When Ti2IrNiSi2 (Pmn2_1, no. 31) is calculated with GGA-PBEsol, the theoretical band-gap energy is 0.00 eV. When Bi substituting for Ge (next to 1 S and 2 Se) in SnGe3SSe3 (Pm) (1 in 12) is calculated with SevenNet-l3i5 (machine-learned potential) (remark: doubtful: it includes the strain energy of another functional's geometry), the substitutional energy is -0.07 eV. We ran GGA-PBE on a neutral Si monovacancy (V_Si) (site 3 of 3) in MoSi3C4 (P3m1, no. 156) (32-atom host supercell) and found that its near-Fermi-level density of states (DOS, window half-width ≈ 0.4 eV) is 0.282 states/eV per atom. We ran HSE06@PBE on the (100) facet of stishovite (silica) (12.7-Å-thick slab) and found that its CBM depth below vacuum is 3.41 eV. Experiment gives SiO2 (amorphous) an electron affinity of 0.9 eV (300 K, approximate). We ran r²SCAN on the ordered Na2Zn0.5Cd0.5S2 (001) surface (I222, no. 23) (16.3-Å-thick slab) and found that its theoretical lowest direct band-gap energy E_dir is 2.745 eV. We ran GGA-PBE on a neutral Nb vacancy in Ta3NbC4 (I4/mmm) (32-atom cell, from the pure elements) (remark: doubtful: it includes the strain energy of another functional's geometry) and found that its defect formation enthalpy ΔHf is 4.20 eV. We ran MACE-MPA-0 (machine-learned potential) on Y2ScNbO7 (Cm, no. 8) and found that its compression modulus is 102 GPa. When InAlGa2O6 (R3) is calculated with MACE-MPA-0+D3(BJ) (machine-learned potential), the elastic tensor component C44 is 78.47 GPa, the maximum phonon frequency at Γ (simulation cell) is 662.9 cm^-1, the excess enthalpy over a mechanical mixture of R3 InGa3O6 and R3 InAl3O6 is 0.326 meV per atom, the νH is 0.307, the longitudinal acoustic velocity (polycrystalline average) is 7.149 km/s and the polycrystalline transverse sound velocity is 3.775 km/s.